Computed values

Y$_{3}$Pd$_{2}$Ag$_{3}$ (P$\bar{6}$2m) was studied in r²SCAN, where its interband ε2 (0.5 eV) equals 99, its interband ε2 (0.75 eV) equals 48, its interband ε2 (1 eV) equals 28, its interband ε2 (1.25 eV) equals 21, its interband ε2 (1.5 eV) equals 16 and its interband ε2 (2 eV) equals 11. NiAs-type cobalt arsenide was studied in r²SCAN, where its interband ε2 (0.5 eV) equals 81, its interband ε2 (0.75 eV) equals 50, its interband ε2 (1 eV) equals 33, its interband ε2 (1.25 eV) equals 27, its interband ε2 (1.5 eV) equals 23 and its interband ε2 (2 eV) equals 14. Within r²SCAN, Y$_{2}$Ir$_{3}$Si$_{4}$ (Cmce) is found to have an interband ε2 (0.5 eV) of 47, an interband ε2 (0.75 eV) of 39, an interband ε2 (1 eV) of 29, an interband ε2 (1.25 eV) of 25, an interband ε2 (1.5 eV) of 18 and an interband ε2 (2 eV) of 12. HfVRh$_{4}$Zn$_{2}$ (P4/mmm) was studied in r²SCAN, where its interband ε2 (3 eV) equals 23 and its interband ε2 (5 eV) equals 9.8. BaRhPtBi$_{2}$ (P2$_{1}$/m) was studied in r2SCAN+rVV10, where its interband ε2 (3 eV) equals 9.0 and its interband ε2 (5 eV) equals 9.2. Y$_{3}$Ni$_{4}$Ge$_{4}$ (Immm) was studied in r²SCAN, where its interband ε2 (3 eV) equals 7.9 and its interband ε2 (5 eV) equals 8.5. Within r²SCAN, MnZn$_{2}$Al (P4/mmm) is found to have an interband ε2 (3 eV) of 10 and an interband ε2 (5 eV) of 12. La$_{4}$Ni (I4/m) was studied in r²SCAN, where its interband ε2 (0.5 eV) equals 79, its interband ε2 (0.75 eV) equals 60, its interband ε2 (1 eV) equals 44, its interband ε2 (1.25 eV) equals 39, its interband ε2 (1.5 eV) equals 34 and its interband ε2 (2 eV) equals 24. Within r²SCAN, LaAg$_{3}$ (P6$_{3}$/mmc) is found to have an interband ε2 (0.5 eV) of 21, an interband ε2 (0.75 eV) of 42, an interband ε2 (1 eV) of 55, an interband ε2 (1.25 eV) of 39, an interband ε2 (1.5 eV) of 27 and an interband ε2 (2 eV) of 10. Ca$_{5}$Ge$_{2}$Si (I4/mcm) was studied in r²SCAN, where its interband ε2 (3 eV) equals 13 and its interband ε2 (5 eV) equals 5.8. Within r²SCAN, Sr2Pt3Ga5 (Ibam) is found to have an interband ε2 (0.5 eV) of 82, an interband ε2 (0.75 eV) of 49, an interband ε2 (1 eV) of 36, an interband ε2 (1.25 eV) of 29, an interband ε2 (1.5 eV) of 24 and an interband ε2 (2 eV) of 15. Ir2Zn3 (C2/m) was studied in r²SCAN, where its interband ε2 (0.5 eV) equals 37, its interband ε2 (0.75 eV) equals 41, its interband ε2 (1 eV) equals 40, its interband ε2 (1.25 eV) equals 35, its interband ε2 (1.5 eV) equals 32 and its interband ε2 (2 eV) equals 24. 1H-CaAlSi was studied in r²SCAN, where its interband ε2 (3 eV) equals 9.6 and its interband ε2 (5 eV) equals 6.8. MgHf2Zr (P4/mmm) was studied in r²SCAN, where its interband ε2 (3 eV) equals 14 and its interband ε2 (5 eV) equals 6.2. Within r²SCAN, CaRuGa$_{2}$ (Pnma) is found to have an interband ε2 (3 eV) of 15 and an interband ε2 (5 eV) of 7.2. TaNbMo6 (Amm2) was studied in r²SCAN, where its interband ε2 (0.5 eV) equals 86, its interband ε2 (0.75 eV) equals 34, its interband ε2 (1 eV) equals 38, its interband ε2 (1.25 eV) equals 39, its interband ε2 (1.5 eV) equals 34 and its interband ε2 (2 eV) equals 29. CaY4Sb5 (Immm) was studied in r2SCAN+rVV10, where its interband ε2 (3 eV) equals 9.9 and its interband ε2 (5 eV) equals 9.0. LaPd$_{2}$Bi$_{2}$ (P2$_{1}$/m) was studied in r2SCAN+rVV10, where its interband ε2 (0.5 eV) equals 77, its interband ε2 (0.75 eV) equals 44, its interband ε2 (1 eV) equals 25, its interband ε2 (1.25 eV) equals 17, its interband ε2 (1.5 eV) equals 15 and its interband ε2 (2 eV) equals 16. Within r²SCAN, La2Rh4Sn3Bi (P-4m2) is found to have an interband ε2 (3 eV) of 9.3 and an interband ε2 (5 eV) of 8.2. BaZn$_{2}$SnGe (I4mm) was studied in r²SCAN, where its interband ε2 (0.5 eV) equals 21, its interband ε2 (0.75 eV) equals 15, its interband ε2 (1 eV) equals 19, its interband ε2 (1.25 eV) equals 21, its interband ε2 (1.5 eV) equals 25 and its interband ε2 (2 eV) equals 23. Within r²SCAN, MgAu2 (Cmcm) is found to have an interband ε2 (0.5 eV) of 56, an interband ε2 (0.75 eV) of 58, an interband ε2 (1 eV) of 37, an interband ε2 (1.25 eV) of 27, an interband ε2 (1.5 eV) of 21 and an interband ε2 (2 eV) of 11. PdAu$_{4}$ (C2/m) was studied in r²SCAN, where its interband ε2 (3 eV) equals 8.5 and its interband ε2 (5 eV) equals 5.2. Within r²SCAN, Sc2RhGa2 (P4/mbm) is found to have an interband ε2 (3 eV) of 14 and an interband ε2 (5 eV) of 5.7. Ni$_{3}$Pt$_{3}$Al$_{2}$ (Pmmm) was studied in r²SCAN, where its interband ε2 (0.5 eV) equals 23, its interband ε2 (0.75 eV) equals 32, its interband ε2 (1 eV) equals 45, its interband ε2 (1.25 eV) equals 44, its interband ε2 (1.5 eV) equals 39 and its interband ε2 (2 eV) equals 30. Within r²SCAN, Ti$_{2}$NbRh$_{5}$ (Pbam) is found to have an interband ε2 (3 eV) of 31 and an interband ε2 (5 eV) of 11. Mg$_{3}$Ga$_{3}$Sn (Cmmm) was studied in r²SCAN, where its interband ε2 (3 eV) equals 17 and its interband ε2 (5 eV) equals 2.5. MgBi2 (Cmcm) was studied in r2SCAN+rVV10, where its interband ε2 (3 eV) equals 9.3 and its interband ε2 (5 eV) equals 5.9. Within r²SCAN, ScNi$_{6}$B$_{4}$ (I$\bar{4}$2m) is found to have an interband ε2 (0.5 eV) of 84, an interband ε2 (0.75 eV) of 62, an interband ε2 (1 eV) of 47, an interband ε2 (1.25 eV) of 42, an interband ε2 (1.5 eV) of 32 and an interband ε2 (2 eV) of 19. Within r²SCAN, AgZnAl (Imm2) is found to have an interband ε2 (0.5 eV) of 48, an interband ε2 (0.75 eV) of 55, an interband ε2 (1 eV) of 62, an interband ε2 (1.25 eV) of 46, an interband ε2 (1.5 eV) of 29 and an interband ε2 (2 eV) of 20. Sc6Pd5Sn (Cmmm) was studied in r²SCAN, where its interband ε2 (0.5 eV) equals 86, its interband ε2 (0.75 eV) equals 35, its interband ε2 (1 eV) equals 19, its interband ε2 (1.25 eV) equals 10, its interband ε2 (1.5 eV) equals 8.9 and its interband ε2 (2 eV) equals 6.9. Within r²SCAN, Y$_{3}$SnN$_{2}$ (P6$_{3}$/mmc) is found to have an interband ε2 (3 eV) of 6.2 and an interband ε2 (5 eV) of 7.2. LaCrFeP$_{2}$ (I$\bar{4}$m2) was studied in r²SCAN, where its interband ε2 (3 eV) equals 9.2 and its interband ε2 (5 eV) equals 10.